tetragonal SiS₂
functional: derived from a calculation of masses (PBEsol's bands fitted to HSE06's, without spin-orbit coupling)
limited density-of-states mass md for electrons with the HSE06 hybrid functional: 0.48 m0